Simulation summary

At the r2SCAN level, AlO6ScW in P-31c (temperature: 300 K) shows an a-axis phonon thermal conductivity κph of 6.5 W/m-K, a κL along b of 6.5 W/m-K and a κL along c of 6.1 W/m-K.